First-principles data

[r2SCAN+rVV10] Ag3SiTe3 in R-3: volumetric mass density = 6.27 g/cc, energy above the convex hull of competing phases = 68 meV per atom, cohesive energy = 3.12 eV per atom